## La1 Sb1, thin (110)-oriented layer, about 15 Å thick, with Y for the outermost La
PBEsol results
DOS near E<sub>F</sub> (about ±0.2 eV): 0.517 states/eV per atom